First-principles data

Crystal; Theory; Remark; Result
Se-Ge-Te glass (27 at.% Ge and 17.5 at.% Te, balance Se); a learned potential; -; "density 4.272 g/cm³; number density 29.99 atoms/nm³; mean coordination 2.558"
amorphous Al69Ba17Hf14 oxide; r2SCAN+rVV10; a learned potential made the glass; "density 4.467 g/cm³; Young's modulus 103 GPa; mean coordination of the cations 5.09; mean bond length 2.104 Å; formation energy -3.32 eV/atom"
(Zr₀.₈₂Ti₀.₁₈)O₂ glass; r2SCAN+rVV10; a learned potential made the glass; "density 5.216 g/cm³; Young's modulus 128 GPa; mean coordination of the cations 6.43; mean bond length 2.102 Å; formation energy -3.60 eV/atom"
amorphous B59Si41 oxide; r2SCAN+rVV10; a learned potential made the glass; "density 1.997 g/cm³; Young's modulus 31.4 GPa; mean coordination of the cations 3.40; mean bond length 1.487 Å; formation energy -2.71 eV/atom"
amorphous Ta44Hf32Sr24 oxide; r2SCAN+rVV10; a learned potential made the glass; "density 7.546 g/cm³; Young's modulus 93.3 GPa; mean coordination of the cations 6.25; mean bond length 2.184 Å; formation energy -3.35 eV/atom"
amorphous Al54Si28B18 oxynitride with 19% N; r2SCAN+rVV10; a learned potential made the glass; "density 2.742 g/cm³; Young's modulus 124 GPa; mean coordination of the cations 4.01; mean bond length 1.717 Å; formation energy -2.61 eV/atom"
amorphous Ta54La46 oxide; r2SCAN+rVV10; a learned potential made the glass; "density 7.308 g/cm³; Young's modulus 84.5 GPa; mean coordination of the cations 6.59; mean bond length 2.255 Å; formation energy -3.41 eV/atom"
amorphous Co39Fe23B20Ta18; r²SCAN; a learned potential made the glass; "density 10.48 g/cm³; mean bond length 2.515 Å; formation energy -0.0464 eV/atom"